DFT results

Task: estimate the DFT (r2SCAN) result for Ta substituting for Ca (site 2 of 2) in two-layer pseudowollastonite (CaSiO3) in C2/c (1 in 6).
Answer: net spin magnetic moment per cell 3 μB

Task: estimate the hybrid DFT (HSE06) result for the neutral point defect V_{O} (next to 1 Ag and 3 Ga) in Ag2CrGaO4 in C2/m (32-atom host supercell).
Answer: theoretical max. energy gap near EF 1.780 eV, theoretical E_gap (HOMO-LUMO) 1.780 eV, net spin magnetic moment per cell 0.000 μB and maximum spin magnetic moment on a single atom 2.604 μB

Q: What does optPBE-vdW give for the Y2FeCo3(10-10) surface in P6_3/mmc (13.2 Å thick layer)?
A: The electronic density of states near the Fermi level (within about 0.2 eV) is 1.131 states/eV per atom, the spin polarization near the Fermi level is -45.74 % and the maximum spin magnetic moment on a single atom is 2.190 μB.

Q: What does hybrid DFT (HSE06) give for Mg4Pt4Zn3In in P-43m (remark: doubtful)?
A: The electronic density of states near the Fermi level (within about 0.4 eV) is 0.341 states/eV per atom and the energy of mixing ΔE_mix (reference states: MgPtIn and MgPtZn, both in space group F-43m) is 19.95 meV atom⁻¹.

Task: estimate the DFT (r2SCAN) result for a neutral Zr vacancy in Zr2S in P63/mmc (24-atom cell).
Answer: mean outward relaxation of the nearest neighbours around the defect 0.016 Å and largest displacement of a host atom 0.062 Å

Q: What does DFT (PBEsol) give for a neutral B interstitial in Nb3Pd2 in I4/mmm (25-atom cell, Pd-rich)?
A: The energy of formation is 0.63 eV.

Task: estimate the HLE17 result for the point defect Cl_{O} in ScAl2CNO in R-3m (on 1 of 8 sublattice sites) (remark: doubtful).
Answer: theoretical max. energy gap near EF 0.253 eV

Task: estimate the hybrid DFT (HSE06) result for the ScPtNiSn(110) surface in F-43m (9.0 Å thick layer).
Answer: electronic density of states near the Fermi level (within about 0.2 eV) 0.402 states/eV per atom

Task: estimate the v2-sregTM result for the (001) surface of Ta8Pt in Fmmm (13.6 Å film).
Answer: E_vac − EF 4.84 eV

Q: What does hybrid DFT (HSE06) give for the CrB-type LaGa(100) surface in Cmcm (6.7 Å thick layer) (remark: doubtful: it includes the strain energy of another functional's geometry)?
A: The γ_surf is 1.11 J/m^2.

Q: What does rVV10 give for ScHCl in R-3m?
A: The cell volume per atom is 15.5 Å³ per atom.

Task: estimate the DFT-LDA result for a (001) film of Ba2CoN2 (about 13 Å thick (on the ordered crystal's own axes), with O for the outermost N).
Answer: magnetic moment per atom 0.40 μB per atom

Q: What does vdW-DF-cx give for a neutral W vacancy (site 2 of 2) in Ta3W2N5 in Amm2 (50-atom cell, from the pure elements) (remark: doubtful: it includes the strain energy of another functional's geometry)?
A: The energy of formation is -1.26 eV.

Task: estimate the PET-OMat-S (machine-learned potential) result for B3P2N in Cmcm (remark: doubtful: it includes the strain energy of another functional's geometry).
Answer: ΔHf -0.29 eV atom⁻¹

Task: estimate the hybrid DFT (HSE06) result for a neutral N vacancy (site 5 of 7) in In4Ga3N7 in R3m (42-atom cell).
Answer: theoretical max. energy gap near EF 1.064 eV, theoretical E_gap (HOMO-LUMO) 0.000 eV, net spin magnetic moment per cell 1 μB and maximum spin magnetic moment on a single atom 0.053 μB

Task: estimate the DFT (r2SCAN) result for a Bi-on-Al substitution in AlWO$_4$ in C2/m (1 in 8).
Answer: lattice parameter along the a axis 9.259 Å, cell parameter along the b axis 5.804 Å, c-axis length 4.623 Å, mean distance between the dopant and its 6 nearest neighbours 2.244 Å and atomic volume change ΔΩ/Ω0 4.462 %